| Compound | System | Functional | Remark | Quadrupole coupling C_Q of ¹⁷O [MHz] |
|---|---|---|---|---|
| a-InGaZnO4 (cooling rate 270 K/ps) | O atom (bonded to 3 In and 1 Ga at 1.95 to 2.29 Å), quenched sample no. 3, free of defects | LAK on r²SCAN geometries | such values missed their lab check; a learned potential made the glass | -2.39 |